* Cu2(OH)3Cl (space group C2/m): r2SCAN heat of formation -0.91 eV atom⁻¹; vs experiment: Cu4Cl2(OH)6 (atacamite, Pnma): formation enthalpy = -396.2 kcal/mol